Simulation summary

Rh₂AgZn₃ (Cmmm) by DFT-PBEsol -> B_0 170 GPa
BeCd₂SeTe₂ (I-4m2) by DFT-PBEsol -> V/N 27.8 Å³ per atom
Ba₅V₅O₁₄ (P-3m1), N_O (2-fold site), 1 in every 14 substituted by OFR2 (remark: doubtful: it includes the strain energy of another functional's geometry) -> ΔE_sub 2.71 eV
Y₃Ag₈, (001) surface slab, thickness ≈ 11 Å, indexed as {210} in the underlying cubic cell by DFT-PBEsol -> workfunction 4.07 eV
Cd₃Hg₂Se₂Te₃ (Cm), (010) face, 9.0-Å-thick slab by DFT-PBEsol -> E_vac − E_CBM 4.28 eV
Co3Ru3Ge2Si (P-62m) by DFT-PBEsol -> net magnetization 0.59 μ_B/atom
PdAl₃ (P2₁/m) by vdW-DF2 -> average DOS within approximately ±0.4 eV of the Fermi level 0.280 states/eV per atom
Ta₆Ru₅Rh, (100) surface slab, thickness ≈ 12 Å, indexed as {110} in the underlying tetragonal cell, Mn substituted for the outermost Ru by HSE03 -> calculated band-gap energy 0.00 eV
Nb2WSi6 (C222) by hybrid DFT (HSE06) -> calculated band-gap energy 0.00 eV
nickel monosilicide, (001) surface slab, ca. 8 Å thick, outermost nickel exchanged for platinum by hybrid DFT (HSE06) -> calculated band-gap energy 0.00 eV
V₅BGe₃ (P6₃/mcm), Ga_B, 1 in every 4 substituted by r²SCAN+SOC -> ΔE_sub 2.01 eV
Pt₅AgZn₆ (Cmmm), (010) face, 12.0-Å-thick slab by DFT (r2SCAN) -> workfunction 4.81 eV